At the DFT-HSE06 level, a nearest-neighbor Zn<sub>Cu</sub>–Na<sub>Cu</sub> pair in cuprite (copper(I) oxide) (lowest-energy configuration for each charge state) (remark: not checked against measurements) shows a formation enthalpy change ΔH<sub>f</sub> of the defect (q = +1, E<sub>F</sub> = E<sub>VBM</sub>) at -1.5% hydrostatic volumetric strain of 112 meV, a formation enthalpy change ΔH<sub>f</sub> of the defect (q = +1, E<sub>F</sub> = E<sub>VBM</sub>) at +1.5% hydrostatic volumetric strain of -112 meV, a strain-induced change in formation energy of the defect in charge state +1 with the Fermi level at the valence band maximum, most favourable orientation, (001) biaxial strain of -2% of 92 meV, a strain-induced change in formation energy of the defect in charge state +1 with the Fermi level at the valence band maximum, most favourable orientation, (001) biaxial strain of +2% of 42 meV, a formation energy at -1% strain under [110] uniaxial stress relative to the unstrained crystal, charge state +1, energetically most favourable orientation, Fermi level at the valence band maximum of 13 meV and a formation energy at +1% strain under [110] uniaxial stress relative to the unstrained crystal, charge state +1, energetically most favourable orientation, Fermi level at the valence band maximum of -8 meV.
At the PBE0-D3(BJ)//ωB97X-D3(BJ) level, gaseous Co(NH2)(iPr-amd) (name: amido(N,N'-diisopropylacetamidinato)cobalt) (remark: not checked against measurements; not a one-electron transition, so may not be a spectrum's first strong band) shows a vertical IP of 7.13 eV.
At the DFT-r2SCAN level, vacancy-mediated migration of Cd in MoP (molybdenum phosphide) [P-6m2, hexagonal] (replacing molybdenum, with a molybdenum-site vacancy as its partner) (remark: not checked against measurements; a structure wasn't relaxed in its final electronic state) shows a solute–vacancy binding energy (positive = attractive) of 0.33 eV.
According to r2SCAN+rVV10, the reaction Ga* + 3 F* + 3 H2(g) → Ga vacancy + GaH3(g) + 3 HF(g) at a top Ga atom (originally bonded to 5 F) on fivefold-coordinated site on GaF<sub>3</sub>(01-12) (surface area of 2.01 nm² per cell) (remark: this method missed its lab check on which materials etch) has an overall reaction energy per removed atom of 6.71 eV.
According to r2SCAN+rVV10, a 6-atom Co cluster on α-cristobalite SiO2(101) with 4.9 NH2 per nm² (lowest form found, unreacted with the surface) (remark: this method missed its lab check; may include a change of the surface itself; rests on an intact structure that is metastable against reacting with the surface; the surface is metastable, as it has a lower form) has a fragmentation energy, N → 4 + 2 atoms, both fragments adsorbed of 3.08 eV.
According to DFT-HSE06, a nearest-neighbor Be<sub>Ga</sub>–As<sub>Ga</sub> pair in zinc-blende gallium(III) arsenide [F-43m, cubic] (charge 0, spin 1/2, about Cs symmetry, nucleus: Ga with 4 As at 2.45 to 2.46 Å, 14.16 Å from the atom with the most spin) (remark: the isotropic part lacks core polarization) has an A<sub>iso</sub>(⁶⁹Ga) of 31.1 MHz and a dipolar hyperfine coupling T(⁶⁹Ga) (A∥ = A<sub>iso</sub> + 2T) of -0.43 MHz.
At the HSE06 on r2SCAN geometries level, an O atom (bonded to 2 In and 2 Ga; 3.80 Å from the defect) at interstitial H (charge -1; as H on metal; nearest metals Zn at 1.7 Å, In at 1.8 Å, Zn at 2.8 Å, Ga at 3.1 Å and In at 3.2 Å) in amorphous multicomponent oxide with In, Ga and Zn cations in a mole ratio of 3:1:1 (remark: such values missed their lab check; a learned potential made the glass; usually not the lowest form at this charge) shows a ¹⁷O quadrupole coupling C_Q (eQV_zz/h) of 4.67 MHz.
According to rev-vdW-DF2, an ordered monolayer of the alcohol C10H5F17O (R-OH → RO* + H*, R = 1H,1H,2H,2H-perfluorodecyl, H* on a surface anion) on bare MgO(100) (3.79 molecules per nm², 2 per cell) (remark: protons moved, so the layer isn't quite the equation's product) has a count of tail torsion angles in the gauche state of 1 per cell, an average number of bonds to the surface of 1 per molecule and a mean bond length between adsorbate O and surface Mg of 2.26 Å.
At the HSE06-D3(BJ)//r2SCAN+rVV10 level, the etch step *TiF2 + *O + HF(g) + H2O(g) → *TiF2-F + *O-H + H2O(g) (HF splitting its H-F bond over TiF2 and O, with H2O as the proton's relay) on fluorine-covered rutile TiO<sub>2</sub>(110) slab with 5.2 atop and 5.2 bridge-site F atoms per nm² (initial bond lengths of one Ti at the site: Ti–O 1.86, 1.90, 1.90, 2.02 Å and Ti–F 1.97, 1.97 Å, 1.15 nm² cell) (remark: not checked against measurements; an adsorbed atom ends beneath the surface; other bonds change too; sensitive to the slab's thickness; the surface is metastable, as it has a lower form) shows an overall reaction energy at the most favorable site found, separated reactants to separated products of -0.82 eV.
According to rev-vdW-DF2, the band of the bend of SiH bonded to three Si (2 modes per cell) at the reacting site after the step GeH3CH3(g) → GeH2CH3* + H* (at the two atoms of one dimer (bare Si and bare Si)) on bare Si(001)-2×1 (in-plane cell area of 2.4 nm²) (remark: not checked against measurements; the product may have lower forms) has an out-of-plane IR intensity per cell of 0.5 km/mol.
According to HSE06 on r2SCAN geometries, β-phase Ga<sub>2</sub>O<sub>3</sub> (C2/m) at a doping level of 1.6×10²¹ cm⁻³ (Te substituting for 4.17% of the Ga atoms) (neutral impurity under periodic boundary conditions, site surrounded by 6 O, site-symmetry group m (C<sub>s</sub>), cell held at the undoped r2SCAN lattice, without spin-orbit coupling) (remark: not checked against measurements; another form is close in energy, and other methods may prefer it) has a shift of the valence band maximum on doping, referenced to the host atomic cores of -0.030 eV, an unfolded spectral weight of the valence band maximum of 92 %, a Te contribution to the valence band maximum of 0.1 % and an exchange splitting of the valence band maximum (minority minus majority spin) of 0.017 eV.
At the r2SCAN on HSE06 geometries level, a nearest-neighbor Y<sub>Al</sub>–C<sub>O</sub> pair in alpha-aluminum oxide [R-3c, rhombohedral] (charge +1, spin 1/2, about C1 symmetry, nucleus: O with 3 Al at 1.83 to 2.12 Å and 1 Y at 2.22 Å, 2.57 Å from the atom with the most spin) (remark: a lower, rearranged state exists; in a test radical the isotropic part was over 25% off the all-electron value) shows a ¹⁷O Fermi contact term of -19.1 MHz and a ¹⁷O dipolar hyperfine coupling T (A∥ = a<sub>iso</sub> + 2T) of -7.49 MHz.
At the rev-vdW-DF2 level, breakdown of SiHCH<sub>3</sub> already adsorbed on Si/Ti-terminated Ti<sub>5</sub>Si<sub>3</sub>(0001) into CH<sub>3</sub>* and SiH* (remark: the program warned about an electronic state; the barrier may be too low, as DFT didn't follow the whole path) shows a C–Si distance in the transition state, breaking bond of 3.60 Å, a ν<sub>imag</sub> of the transition state (magnitude, slab frozen) of 15 cm⁻¹, a total net Bader charge of the adsorbed species in the TS geometry of -1.12 e and a ΔE<sub>ZPE</sub>‡ for the forward reaction of -0.09 eV.
According to harmonic transition-state theory on rev-vdW-DF2, the reaction Ir(C2H4)2(acac)* → Ir(CH3C(O)CC(CH3)O)(C2H4)2* + H* on Ir(111) precovered with 5.0 C2H5 per nm² (1.61 nm² cell, acac: acetylacetonate) (remark: this method missed its lab check on clean surfaces' barriers; the barrier may be far too high, as the top wasn't joined to the reactant; any barrier to entering the layer is left out; no saddle, as the path falls straight to the products; may be too fast, as any rise to the separated fragments isn't counted) has a log10 of the reactive sticking coefficient at 300 °C, neglecting site blocking by the layer of -22.5.
At the DFT-r2SCAN level, CuI (copper iodide) [F-43m, cubic] (tensile loading in the [110] direction, uniaxial stress state) shows an initial modulus of elasticity of 45 GPa.
At the rev-vdW-DF2 level, 6-layer WS<sub>2</sub> with AbA BcB AbA BcB CaC BcB stacking (site order: bottom to top, uppercase = anion) (remark: not checked against measurements) shows a VB edge position relative to E<sub>vac</sub> on the upper side of -5.341 eV and an energy of the conduction band bottom with the top-side vacuum level set to zero of -4.299 eV.